Within r²SCAN, the (010) face of Sc₃Si₅ (Fdd2) (terminated by Si over ScSi) is found to have a workfunction of 4.14 eV.
The (001) surface of Sr2Pd2In (C2/c) (ending in Sr over 2 Pd) was studied in r²SCAN, where its workfunction equals 2.31 eV.
Within r²SCAN, the (101) surface of TaAs (I41md) (ending in As over Ta) is found to have a workfunction of 5.00 eV.
The (110) surface of Ti3Sb (Pm-3n) (ending in Ti over Ti and Ti) was studied in r²SCAN, where its workfunction equals 3.42 eV.
The (100) face of PtRhFe₂ (P4/mmm) (terminated by FePt over FeRh) was studied in r²SCAN, where its workfunction equals 4.75 eV.
The (111) face of InCa (Pm3̄m) (terminated by Ca over In) was studied in r²SCAN, where its workfunction equals 2.53 eV.
Within r²SCAN, the (100) face of Be₅Co (F4̄3m) (terminated by half a layer of Be over 2 Be) is found to have a workfunction of 4.89 eV.
The (110) face of CdNd₂Ge₂ (P4/mbm) (terminated by Ge over Nd₂Ge₂) was studied in r²SCAN, where its workfunction equals 4.19 eV.
Within r²SCAN, the (010) face of Ni₃Ta (Pmmn) (terminated by 2 Ni over TaNi) is found to have a workfunction of 4.67 eV.
The (201̄) face of Ta₂MnSe₄ (C2/m) (terminated by Se over Se and Ta) was studied in r²SCAN, where its workfunction equals 4.62 eV.
The (111) face of cubic antiperovskite CuMn₃N (terminated by Mn₃Cu over N) was studied in r²SCAN, where its workfunction equals 4.51 eV.
The (001) face of Ir₂Y₆O (P2₁/c) (terminated by O over 2 Y) was studied in r²SCAN, where its workfunction equals 2.86 eV.
Within r²SCAN, the (100) surface of Cr3Ir (Pm-3n) (ending in half a plane of Cr over Cr2Ir) is found to have a workfunction of 4.31 eV.
The (010) surface of Sr11Mg2Si10 (C2/m) (ending in Sr11Mg2Si10 over Sr11Mg2Si10) was studied in r²SCAN, where its workfunction equals 3.17 eV.
The (110) face of brownmillerite-type GaMnCa₂O₅ (Ima2) (terminated by half a layer of Mn over CaO) was studied in r²SCAN, where its workfunction equals 2.95 eV.
Within r²SCAN, the (121) face of AlHf₂Si₂ (Immm) (terminated by Hf over Si) is found to have a workfunction of 3.87 eV.
Within r²SCAN, the (011) surface of Y2IrPtSi4 (Amm2) (ending in half a plane of Y over Y, Si and Ir) is found to have a workfunction of 3.19 eV.
Within r2SCAN+rVV10, the (110) face of ThTe (Pm3̄m) (terminated by ThTe over ThTe) is found to have a workfunction of 2.62 eV.
Within r²SCAN, the (001) surface of CrNi2Ir (I-4m2) (ending in NiIr over CrNi) is found to have a workfunction of 5.08 eV.
Within r²SCAN, the (112) face of W₅V₂ (C2/m) (terminated by W5V2 over W5V2) is found to have a workfunction of 4.85 eV.
Within r²SCAN, the (111) surface of CsCl-type LaIn (Pm-3m) (ending in In over La) is found to have a workfunction of 3.98 eV.
The (100) face of NiCrAs₂ (Pnnm) (terminated by As over CrNi, As, As, CrNi and As) was studied in r²SCAN, where its workfunction equals 4.88 eV.
The (001) surface of LaCrAsO (P4/nmm) (ending in La over 2 O) was studied in r²SCAN, where its workfunction equals 3.15 eV.
Within r²SCAN, the (001) face of Ga₂CuZr (P4/mmm) (terminated by ZrCu over 2 Ga) is found to have a workfunction of 3.74 eV.